Q: What does DFT-r2SCAN give for the 19 O atoms (those within 4 Å of the defect) at an O vacancy holding one H (charge -1; as H on metal; the missing O was bonded to 4 In; nearest metals Ga at 1.7 Å, In at 1.7 Å, In at 1.8 Å, In at 3.2 Å and Zn at 3.6 Å) in amorphous 4:1:1 indium-gallium-zinc oxide (remark: not checked against measurements; a learned potential made the glass; it may ionize in a larger cell; metals trap two of the electrons, and in HSE06 such forms are almost never as stable as charge +1; without the cell's charged background, about 0.2 eV higher per unit of positive charge)?
A: The average defect-induced change in the initial-state O 1s binding energy of the same atoms is -0.04 eV.

Task: estimate the DFT-r2SCAN result for a Zn atom (neighbours O at 1.88, 1.96, 2.09 and 2.15 Å; nearest metal Zn at 2.66 Å; 4.24 Å from the defect) at interstitial H (charge 0; as H on metal; nearest metals Zn at 1.7 Å, Zn at 1.8 Å, Zn at 2.4 Å, Zn at 2.7 Å and Zn at 3.4 Å) in amorphous Ga-Zn mixed oxide with a molar Ga-to-Zn ratio of 1:5 (remark: a learned potential made the glass; the structure isn't a minimum in HSE06; the isotropic part lacks core polarization; this form is never the stable one in HSE06).
Answer: isotropic HFCC of ⁶⁷Zn -7.8 MHz, smallest-magnitude principal value of the ⁶⁷Zn hyperfine tensor -4.8 MHz, zinc-67 principal hyperfine parameter A of intermediate magnitude -8.4 MHz and largest-magnitude principal value of the ⁶⁷Zn hyperfine tensor -10.2 MHz

Q: What does ωB97M-V/SMD//B3LYP-D4 give for the transition state in the aqueous oxidation of the Si-Ge bond of Si(GeH3)3-GeH3 (a cluster model of SiGe) by peracetic acid (3 further explicit waters, etchant at 1 mol/L, one-step oxidation; at this point: Si-O forms, Ge-O forms, Si-Ge breaks, O-O breaks and H transfer)?
A: The Wiberg bond index of the Si–Ge bond to the leaving group is 0.76, the intrinsic atomic orbital (IAO) charge on the Si center is 0.37 e, the leaving Ge atom charge (IAO) is 0.23 e and the Wiberg index of the developing Si···O bond is 0.42.

Q: What does harmonic transition-state theory on r2SCAN+rVV10//rev-vdW-DF2 give for the reaction W((CH3)3CN)* → W(CH3C(CH2)(CH3)N)* + H* on W(110) (remark: the same calculation in rev-vdW-DF2 missed its lab check on barriers; the barrier may be far too high, as the path may not begin at the reactant's lowest pose)?
A: The log10 of the backward rate constant in site⁻¹ s⁻¹ at 300 °C and unit coverages is -1.3.

Q: What does RPBE//r2SCAN+rVV10 give for the reaction O-H* + Hf(NMe2)4 → O-Hf(NMe2)3* + HNMe2 (with further changes of bonds; Hf(NMe2)4 = tetrakis(dimethylamido)hafnium) on TiN(111) ending in a complete oxygen layer at the would-be nitrogen sites, with every third O atom bonded to H (0.93 nm² of surface per supercell) (remark: not checked against measurements; other bonds change too)?
A: The ΔE_rxn (separated reactants → separated products) is -1.26 eV.

Q: What does r2SCAN+rVV10 give for polar Pca2₁ Hf0.5Zr0.5O2 with cation-site V and anion-site N fractions of 12.5% and 6.25% respectively (fully relaxed, one Hf14Zr14V4O60N4 SQS, lowest unconstrained polarization switching pathway found for 32 f.u.)?
A: The volume per cation at the transition state is 33.72 Å3 and the calculated bandgap energy (at the transition state) is 2.24 eV.

Task: estimate the r2SCAN-D4/SMD//B3LYP-D4 result for the formation of TiF(OH)2(OOH) and Ti(OH)3(NH2) from HF and Ti(OH)2(OOH)(NHTi(OH)3) in an aqueous medium (un-ionized molecules at 1 M in pure water, without explicit solvation) (remark: checked against only a few measurements; the continuum hydrates HF too weakly).
Answer: Gibbs free energy change for the reaction at 25 °C -92.2 kJ/mol

Task: estimate the LAK on r2SCAN geometries result for an O vacancy holding one H (charge 0; as H on metal; the missing O was bonded to 1 In, 1 Ga and 1 Zn; nearest metals Ga at 1.9 Å, Zn at 2.3 Å, In at 2.3 Å, Zn at 2.7 Å and In at 3.2 Å) in reduced-density amorphous InGaZnO4 (ρ = 5.24 g cm⁻³) (remark: not checked against measurements; a learned potential made the glass; it may ionize in a larger cell; this form is never the stable one in HSE06).
Answer: standard deviation σ of the entire In, Ga and H hyperfine pattern in ESR 720.1 mT, standard deviation of the complete electron paramagnetic resonance line shape from hyperfine coupling to all indium, gallium and hydrogen nuclei but the single largest contributor 11.0 mT and effective fraction of the ~170-atom cell over which the spin is delocalised (participation ratio) 0.025

Task: estimate the RPBE-D3//r2SCAN+rVV10 result for XeF2 adsorbed on Si(100)-(2×1), with one F on each dimer atom (coverage 0.85 per nm², intact) (remark: not checked against measurements; at best metastable, as a reacted form is lower in r2SCAN+rVV10).
Answer: energy of adsorption, negative when adsorption is favorable -0.43 eV

Q: What does r2SCAN+rVV10 give for the reaction HfCpCl3 → C5H4Cl3Hf* + H* (by C-H scission; HfCpCl3 = trichloro(cyclopentadienyl)hafnium) at a full inhibitor layer of acetylacetone (enol) (bound by Hacac → C5H7O2* + ½ H2; 2.5 per nm²) on bare Ru(0001) (1.57 nm² cell) (remark: not checked against measurements; the inhibitors move aside, over an unknown barrier)?
A: The energy of the transition state with respect to the separated reactants is -0.34 eV, the energy barrier with respect to the adsorbed state is 0.42 eV, the increase in TS energy caused by the inhibitor, relative to the uninhibited surface, each at its best site is 2.18 eV and the final-state energy with products adsorbed, relative to reactants at infinite separation is -1.38 eV.

Q: What does ωB97X-D3(BJ) give for gaseous SbH2Et⁻ (doublet, anion of: ethyldihydridoantimony) (remark: the ion is at best metastable)?
A: The zero-point energy is 2.020 eV.

Task: estimate the RPBE//rev-vdW-DF2 result for CH3O/Pt(111) (slab area 1.29 × 10⁻¹⁴ cm² per cell).
Answer: ΔEf per adsorbate at θ = 9.3 nm⁻² (ref. CH4(g), H2O(g), H2(g)) 2.78 eV, ΔEf per adsorbate at θ = 10.1 nm⁻² (ref. CH4(g), H2O(g), H2(g)) 2.95 eV and ΔEf per adsorbate at θ = 10.9 nm⁻² (ref. CH4(g), H2O(g), H2(g)) 3.14 eV

Task: estimate the ωB97M-V/SMD//B3LYP-D4 result for the cleavage of the Ga–Sb bond by HCl in water for the GaCl2(H2O)-SbH2 cluster model of GaSb (via initial addition of the incoming ligand to the metal, 1 M etchant as a preformed complex, 3 added explicit waters) (remark: this method missed its lab check; includes the metal's uptake of water; the metal may hold too few waters).
Answer: electronic energy of the pre-reaction complex with respect to the separated reactants -50.9 kJ/mol, electronic energy of the first transition state relative to the separated reactants (Ga-Cl forms and Ga-O breaks) -14.3 kJ/mol, Eel(INT1, bond intact, new non-water group on the metal) − Eel(separated reactants) -65.6 kJ/mol, electronic energy of the hydrogen-transfer transition state (TS2) referenced to the infinitely separated reactants 16.2 kJ/mol, electronic energy, with respect to the isolated reactants, of the second intermediate with the bond unbroken and a new group other than H2O bound to the metal centre -15.9 kJ/mol and electronic energy of the gallium–antimony bond cleavage transition state (TS3) referenced to the infinitely separated reactants -5.3 kJ/mol

Q: What does DFT-r2SCAN give for F_O in amorphous In-Ga-Zn-O (In:Ga:Zn = 2:3:1) (charge -1, as a fluoride ion, with two electrons trapped near it, with F bonded to Ga at 1.99 Å, In at 2.21 Å, In at 2.44 Å) (remark: a learned potential made the glass)?
A: The harmonic wavenumber of the highest localised defect vibration (host immobilised) is 354 cm-1 and the Bader charge on that F atom is -0.81 e.

Q: What does harmonic transition-state theory on optB88-vdW//rev-vdW-DF2 give for the decomposition of surface-bound SiH3SiH2SiH2 to surface-bound SiH3SiH2 and SiH2 on silicon-terminated NbSi2(10-12) (remark: the same calculation in rev-vdW-DF2 missed its lab check on barriers)?
A: The log10 kf(200 °C) in s⁻¹ is 9.4, the log10 kf(300 °C) in s⁻¹ is 10.2, the log10 kf(400 °C) in s⁻¹ is 10.8 and the log10 of the backward rate constant in site⁻¹ s⁻¹ at 300 °C and unit coverages is 7.6.

Q: What does PBE0-D3(BJ)/SMD//B3LYP-D4 give for the aqueous cleavage of the Sn-O bond of Sn(OH)3-OSn(OH)2CH3 (a cluster model of a tin-oxo resist) by H2O2 (keeping its O-O bond) (3 further explicit waters, etchant at 1 mol/L, a path on which the metal first binds the new group) (remark: this method missed its lab check; in ωB97M-V/SMD it lies below a neighboring minimum, so is no barrier from that side; includes the metal's uptake of water; the metal may hold too few waters; forms with a further bridge, which can be much lower, were left out)?
A: The Gibbs free energy change from the isolated reactants to transition state 3 (tin–oxygen bond scission) at 25 °C is 5.1 kJ/mol.